| formula | symmetry | method | relative energy E_rel vs. the CuPt-type polymorph [meV per atom] |
|---|---|---|---|
| PdAg | P-6m2 | RPA@r²SCAN | 32.60 |
| PtAu | P4/nmm | EAM (force field) | -76.10 |